Simulation summary

According to GFN1-xTB (tight binding), Al5Ga3P4As4 [P1, triclinic] (under uniaxial strain of -3% in the [100] direction) has a strain-induced change in total energy of 4.562 meV/atom and a tension-positive uniaxial stress of -2.506 GPa.
At the DFT (PBEsol) level, CdZnSe2 [P3m1, trigonal] shows a direction-averaged hole mass mh (harmonic mean) of 0.215 m_0.
At the DFT (PBEsol) level, Ba3Pd2Cd2 [Immm] shows a mean atomic volume of 30.7 Å^3/atom.
According to DFT (PBEsol), RbSc2TlSe4 [P-6m2, hexagonal] (lattice fixed to that of RbY2TlSe4) has a theoretical minimum direct band gap of 1.510 eV.
At the AM05 level, TaPd2Al [P63/mmc] shows a density of states within about 0.2 eV of the Fermi energy of 0.618 states/eV per atom.
At the r2SCAN+rVV10 level, Nb3PtO8 [Cm, monoclinic] shows a theoretical band gap of 0.00 eV.
According to SevenNet-0 (machine-learned potential), Co2NiMoO6 [R3, rhombohedral] (remark: without LO-TO splitting) has a highest Γ-point phonon frequency of 724 cm⁻¹.
At the DFT (r2SCAN) level, Hf4Pt4AlInSb2 [I-4, tetragonal] shows a median energy of optical transitions of 3.518 eV.
At the PET-OMat-S (machine-learned potential) level, Pt5Al6 [Immm, orthorhombic] shows an E_f of -0.93 eV atom⁻¹.
According to DFT-LDA, BaO [Pm-3m] (on the lattice of SrO) has a direction-averaged hole mass mh (harmonic mean) of 0.773 m_0.
At the MACE-MPA-0 (machine-learned potential) level, BaFePtP2 [F222, orthorhombic] shows a G_Hill of 38.07 GPa, a polycrystalline Young's modulus (Hill) of 96.46 GPa, a max. Γ phonon freq. (computed cell) of 325.4 cm⁻¹, a ν (Hill average) of 0.267, a polycrystalline longitudinal elastic wave velocity vl of 3.987 km/s and a transverse sound velocity vt of the polycrystalline aggregate of 2.248 km/s.
According to MACE-MPA-0 (machine-learned potential), PtCuAl [Imma, orthorhombic] has a G_Hill of 54.24 GPa, a polycrystalline Young's modulus (Hill) of 147.1 GPa, a ν (Hill average) of 0.356, a polycrystalline longitudinal elastic wave velocity vl of 4.578 km/s, a transverse sound velocity vt of the polycrystalline aggregate of 2.166 km/s and a ΘD (elastic) of 303.4 K.